Computed values

binary-encounter-Bethe (BEB) theory on G0W0 levels//ωB97X-D3(BJ) gives gaseous MoCp(OH)2 (name: (cyclopentadienyl)dihydroxomolybdenum) (remark: not checked against measurements; a ground state's spin is unsure) a total electron-impact ionization cross section at 50 eV of 21.6 Å², a total electron-impact ionization cross section at 70 eV of 22.8 Å², a total electron-impact ionization cross section at 100 eV of 22.2 Å², a total electron-impact ionization cross section at 200 eV of 17.8 Å², a total electron-impact ionization cross section at 500 eV of 10.6 Å² and a total electron-impact ionization cross section at 1000 eV of 6.43 Å².
rev-vdW-DF2 predicts that Hf(NH2)Cp2Cl adsorbed on Hf/N-terminated HfN(100) (remark: this method missed its lab check) has a formation energy (against Hf(s), CH4(g), HCl(g), NH3(g) and H2(g)) of 4.75 eV.
r2SCAN+rVV10 with HSE06 band edges gives Au_Pb in rock-salt PbSe (using elemental reference phases for the atomic chemical potentials) (remark: not checked against measurements) a formation energy with Fermi level in mid gap of 1.80 eV and a most stable charge with Fermi level in mid gap of -1 e.
CCSD(T)//ωB97X-D3(BJ) predicts that the gas-phase dissociative ionization e⁻ + SeMe(OSiMe3) → SeMe + OSiMe3⁺ (rearranged) + 2 e⁻ (remark: not checked against measurements) has a thermochemical threshold energy at 0 K of 8.89 eV.
LAK on r2SCAN geometries gives a Ga atom (neighbours O at 1.82, 1.86 and 1.93 Å; nearest metal Zn at 2.57 Å; 1.89 Å from the defect) with the most spin in its sphere at an O vacancy holding one H (charge 0; as H on metal; the missing O was bonded to 1 Ga and 2 Zn; nearest metals Zn at 1.6 Å, Ga at 1.9 Å, Zn at 1.9 Å, Zn at 3.1 Å and Zn at 3.5 Å) in amorphous Ga-Zn mixed oxide with a molar Ga-to-Zn ratio of 1:5 (remark: a learned potential made the glass; it may ionize in a larger cell; this form is never the stable one in HSE06) a net s spin on the atom (in its PAW sphere) of 0.112 electrons, a net p spin on the atom (in its PAW sphere) of 0.118 electrons and a net d spin on the atom (in its PAW sphere) of 0.011 electrons.
rev-vdW-DF2 gives substitutional point defect Nb_N in an unsupported h-BN monolayer (remark: the same atoms are lower as another defect; depends on the cell's size; not checked against measurements) a formation energy when neutral (from bcc Nb and N2 gas) of 10.69 eV.
PBEsol on r2SCAN geometries gives the recoil ejection of O from the surface of bare Cu2O(111) surface (outward normal impulse on the oxygen atom, bound to the surface via 4 copper neighbors and recessed 1.14 Å from the highest atom, 1.24 nm² simulation cell at 0 K) (remark: not checked against measurements) a frozen-atom removal energy (to take neutral O far away with every atom frozen) of 7.13 eV.
r2SCAN+rVV10 gives isolated Ga atom on substrate-free 1T-ZrS2 single layer with a cross-layer S vacancy pair on nearest-neighbour top and bottom sites (at the site where it adsorbs) (remark: the spin state depends on the k-mesh) a Hirshfeld moment of Ga of 0.07 μB and a net spin moment of 1 μB.
LAK on r2SCAN geometries gives a Ga atom (bonded to 4 O; 3.90 Å from the defect) at interstitial H (charge +1; as a hydroxyl; nearest metals Ga at 2.4 Å, In at 2.6 Å, Ga at 3.1 Å, Ga at 3.2 Å and In at 3.2 Å) in amorphous In-Ga mixed oxide with a molar In-to-Ga ratio of 1:2 (remark: such values missed their lab check; a learned potential made the glass; includes a lasting rearrangement of the glass) a quadrupole coupling C_Q of ⁷¹Ga of -16.9 MHz.
r2SCAN+rVV10 predicts that a gain peak (mostly the bend of OH bonded to Hf and Si) in the infrared difference spectrum (after less before, reacting groups only, field normal to the surface, 20 cm-1 line width) of the step In-O-H* + HfCl4 → In-O-HfCl3* + HCl (earlier: InMe3 binds at O-H and loses Me as CH4, then H2O replaces the grafted group's Me with OH, releasing CH4 (twice)) on α-cristobalite SiO2(101) surface with 4.9 single silanol groups per nm² (1.6 nm² per periodic cell) (remark: such values missed their lab check in r2SCAN+rVV10; the product may have lower forms) has a harmonic wavenumber of 1160 cm-1.
GGA-PBEsol predicts that hexagonal wurtzite GaN with 8.33% anion-site P doping (no external stress, supercell composition Ga48P4N44) (remark: not checked against measurements) has an electromechanical coupling kt² of 1.2 %.
DD-PBE0 on HSE06 geometries predicts that the Hf_Al–Ga_Al pair in α-Al2O3 [R-3c] (charge 0, spin 1/2, about C3 symmetry, nucleus: Al with 6 O at 1.80 to 2.00 Å, 2.91 Å from the atom with the most spin, mean of 3 alike) (remark: this charge is never the stable one) has a quadrupole coupling eQVzz/h of ²⁷Al of -4.29 MHz and a net spin on the atom (in its Voronoi cell) of -0.001 electrons.